Calculated properties

* TaMn4Pt15 (space group P4/mmm): DFT-r2SCAN density of states at the Fermi level with spin-orbit coupling 0.66 per eV per atom, cohesive energy with SOC 5.44 eV per atom
* MgAg6Zn8 (space group R-3): DFT-r2SCAN calculated band-gap energy 0.00 eV